Computed values

When CuIn2PS2 in I-4m2 is calculated with DD-r2SCANH with spin-orbit coupling, the excess of the least direct gap over the band gap by DD-r2SCANH is 0.00 eV.
When mercury(II) molybdate in C2/c is calculated with DD-r2SCANH with spin-orbit coupling, the excess of the least direct gap over the band gap by DD-r2SCANH is 0.27 eV.
When thortveitite-type scandium pyrogermanate is calculated with DD-r2SCANH with spin-orbit coupling, the excess of the least direct gap over the band gap by DD-r2SCANH is 0.02 eV.
We ran DD-r2SCANH with spin-orbit coupling on monoclinic perovskite bismuth scandate and found that its excess of the least direct gap over the band gap by DD-r2SCANH is 0.16 eV.
When LiAgGa2S4 in I-4 is calculated with DD-r2SCANH with spin-orbit coupling, the excess of the least direct gap over the band gap by DD-r2SCANH is 0.00 eV.
We ran DD-r2SCANH with spin-orbit coupling on Ba5SnMo4O18 in C2 and found that its excess of the least direct gap over the band gap by DD-r2SCANH is 0.00 eV.
When SrSn3O4 in P-62c is calculated with DD-r2SCANH with spin-orbit coupling, the excess of the least direct gap over the band gap by DD-r2SCANH is 0.00 eV.
We ran DD-r2SCANH with spin-orbit coupling on thortveitite-type Ca2As2O7 in C2/m and found that its excess of the least direct gap over the band gap by DD-r2SCANH is 0.00 eV.
We ran DD-r2SCANH on NaErF4 in I41/amd (remark: 4f levels left out) and found that its excess of the least direct gap over the band gap by DD-r2SCANH is 0.00 eV.
We ran DD-r2SCANH on Dy3Ag3Bi4 in I-43d (remark: 4f levels left out) and found that its excess of the least direct gap over the band gap by DD-r2SCANH is 0.17 eV.
When LuTiO3Br in C2/m is calculated with DD-r2SCANH with spin-orbit coupling, the excess of the least direct gap over the band gap by DD-r2SCANH is 0.00 eV.
We ran DD-r2SCANH with spin-orbit coupling on Cs2KZrOF5 in I4mm and found that its excess of the least direct gap over the band gap by DD-r2SCANH is 0.00 eV.